1. InGaZnO4 in P2/m, iridium-for-gallium substitution (Ir_Ga), Ga and Zn ordered in rows, charge +1, spin 1/2, about Cs symmetry, nucleus: Ir with 5 O at 1.89 to 2.06 Å, part of the defect and with the most spin: HSE06 hybrid DFT (remark: transition-metal guests' couplings missed their lab check; the orbital term is left out, and may be large; the isotropic part lacks core polarization; in a test radical the isotropic part was over 25% off the all-electron value) axial ¹⁹³Ir hyperfine coupling b (A∥ = a + 2b) -24.6 MHz
2. low quartz (SiO2), iridium-for-silicon substitution (Ir_Si), charge -3, spin 1, about C1 symmetry, nucleus: Ir with 4 O at 1.91 to 2.18 Å and 1 Si at 2.23 Å, part of the defect and with the most spin: DD-PBE0 on HSE06 geometries (remark: transition-metal guests' couplings missed their lab check; the ground state is unsure; the orbital term is left out, and may be large; the isotropic part lacks core polarization) axial ¹⁹³Ir hyperfine coupling b (A∥ = a + 2b) -14.2 MHz